Simulation summary

formula  case  method  remark  result
Ir(111) (clean surface)  N atom (in N2; bonded to N) of reacted N2O (split into N2 (on Ir) and O (on Ir)), surface concentration Γ = 0.98 nm⁻²  RPBE ΔSCF on r²SCAN+rVV10 geometries  not checked against measurements; other products may be lower  core-level N 1s binding-energy shift (relative to N bonded to N in gaseous N2O, after adding the adsorbate-free surface's work function) -4.10 eV
OH-terminated α-cristobalite SiO2(101) bearing 4.9 single Si–OH groups per square nanometer  N atom (in C7H19HfN2O; bonded to 2 C and Hf; one of 2 alike) of the adsorbed product of the step O-Hf(NEtMe)3* + MeOH → O-Hf(NEtMe)2(OMe)* + HNEtMe (earlier: Hf(NEtMe)4 binds at O-H and loses NEtMe as HNEtMe), surface concentration Γ = 0.61 nm⁻²  HSE06 ΔSCF on r²SCAN+rVV10 geometries  not checked against measurements; the product may have lower forms  core-level N 1s binding-energy shift (relative to N bonded to 2 C and Hf in gaseous Hf(NEtMe)4) -0.15 eV